Crystal  Case  Functional  Shortest nonbonded distance from adsorbate Cl to surface Ti [Å]  Largest change in Ti-Cl bond length on adsorption [Å]
TiCl4 adsorbed on fluorinated anatase TiO2(101), with 5.2 terminal F and 5.2 bridging F per nm²  coverage 0.86 per nm², intact  r²SCAN+rVV10  4.18  0.005